Simulation summary

Calculations on tetragonal VSn (I4/mmm) with PBEsol yield a DOS within ~0.2 eV of E_F of 0.742 states/eV per atom and a mean carrier speed at the Fermi energy of 3.093 10⁵ m/s.
Calculations on K substituting for Ba in BaMnAl3 (Pm-3m) (1 in 8) with PET-MAD-S 1.6 (machine-learned potential) yield an energy of substitution of 1.33 eV.
Calculations on Sc4P2SbAsO16 (Immm) with PBEsol yield a cell volume per atom of 10.4 Å^3/atom.
Calculations on SrPtSn3 (Fmm2) with LDA yield a DOS within ~0.4 eV of E_F of 0.335 states/eV per atom.
With LDA, we obtain for a (311)-oriented surface of antifluorite Li2O (t_film = 5.5 Å) a conduction band minimum below the vacuum level of 1.65 eV.
With LDA, we obtain for MgCd2Zn2O5 (Cm) a calculated largest gap near E_F of 0.385 eV and a calculated occupied-unoccupied gap of 0.385 eV.
Calculations on a (110)-oriented surface of monoclinic Sr4RhAg2 (C2/m) (t_film = 4.4 Å) with PBEsol yield a surface energy per unit area of 0.62 J m⁻².
Calculations on indium at the silicon position in monoclinic Cd4SiSe6 (Cc) (sublattice concentration 1/4) with CAM-B3LYP (remark: doubtful: the run may have ended in a false, metastable or unconverged electronic or spin state) yield a calculated largest gap near E_F of 0.859 eV, a total magnetic moment per cell of 0.500 μ_B and a maximum site-projected spin moment of 0.233 μ_B. Experimentally, undoped Cd4SiSe6 (monoclinic, Cc) has a band gap of 1.95 eV.
Calculations on a neutral palladium vacancy in monoclinic Sr2PdAg (P21/m) (simulation box of 32 atoms) with r2SCAN yield a DOS within ~0.4 eV of E_F of 0.480 states/eV per atom.
Calculations on a (110)-oriented surface of tetragonal AgCu (P4/mmm) (t_film = 8.2 Å) with mBEEF (remark: doubtful: it includes the strain energy of another functional's geometry) yield a surface energy per unit area of 0.98 J m⁻².
Calculations on trigonal CdHg5Te6 (P31m) with revTPSS (remark: doubtful: it includes the strain energy of another functional's geometry) yield an alloy formation enthalpy from the P63mc parent compounds HgTe and CdTe of 2.233 meV atom⁻¹.
With PBEsol, we obtain for orthorhombic HfZrAs2S2 (Imm2) a lowest zone-center optical phonon frequency (negative if imaginary) of 107.1 cm⁻¹.
With PBEsol, we obtain for Ti2FeIr (P4/mmm) a net spin moment of 0.15 Bohr magnetons per atom.
Calculations on a neutral zirconium vacancy (17-fold site) in trigonal Zr5Si3N (P-31m) (simulation box of 54 atoms) with GAM yield a DOS within ~0.4 eV of E_F of 0.451 states/eV per atom.
With SevenNet-l3i5 (machine-learned potential), we obtain for a (010)-oriented surface of orthorhombic La2OS2 (Cmc21) (t_film = 15.3 Å) a surface energy per unit area of 0.77 J m⁻².
With AM05, we obtain for a neutral palladium-on-lanthanum antisite defect in hexagonal La3IrPd2Sn3 (P-62m) (simulation box of 27 atoms) a DOS within ~0.4 eV of E_F of 0.553 states/eV per atom.
With r2SCAN, we obtain for a (100)-oriented surface of monoclinic Sr3Cu2Ga7 (C2/m) (t_film = 13.7 Å) (remark: doubtful) a DOS within ~0.2 eV of E_F of 0.360 states/eV per atom.
Calculations on a (001) thin film of LaRuIn4 (roughly 15 angstroms thick, using the ordered phase's crystallographic axes, outermost indium atoms replaced by aluminum) with optB88-vdW (remark: doubtful: the average over energy may be far from the value at the Fermi level itself, and can even change the other way) yield a DOS within ~0.2 eV of E_F of 0.540 states/eV per atom.
Calculations on Co substituting for Cu in stannite Cu2ZnGeS4 (I-42m) (1 in 10) with r2SCAN yield a lattice parameter a of 5.272 Å, a c of 10.66 Å and a relative change in volume per atom of 0.011 %.
Calculations on a (11-20)-oriented surface of rhombohedral MgLaPt4Al2 (R-3m) (t_film = 6.4 Å) with PBEsol yield a surface energy per unit area of 1.43 J m⁻².
Calculations on rhombohedral CuFeSb (R-3m) with PBEsol yield a lattice parameter a of 4.049 Å and a c of 19.73 Å.
With r²SCAN+rVV10, we obtain for silicon at the germanium position in tetragonal YNi2GeP (I4mm) (sublattice concentration 1/5) a DOS within ~0.4 eV of E_F of 0.480 states/eV per atom.
With PBEsol+D3(BJ), we obtain for a (11-20)-oriented surface of trigonal Cd2HgS3 (P3m1) (t_film = 8.3 Å) a surface energy per unit area of 0.65 J m⁻².
Calculations on orthorhombic Zr6SnGeSi2 (Amm2) with r2SCAN yield a D_calc of 6.623 g/cm³, an average nearest-neighbor distance of 2.716 Å, a lattice parameter a of 3.737 Å, a unit-cell edge length b of 10.31 Å, a c of 10.34 Å and a mean interatomic distance between germanium and its 9 nearest neighbouring atoms of 2.849 Å.